DFT results

We ran PBE0 on MgSnGe2O4 (Amm2) (remark: doubtful: it includes the strain energy of another functional's geometry) and found that its mixing energy relative to MgSn3O4 and MgGe3O4 in the Amm2 structure is 20.20 meV/atom.
When MgSn2GeO4 (Pm) is calculated with PET-OMat-S (machine-learned potential) (remark: doubtful: it includes the strain energy of another functional's geometry), the mixing energy relative to MgSn3O4 and MgGe3O4 in the Amm2 structure is 7.738 meV/atom.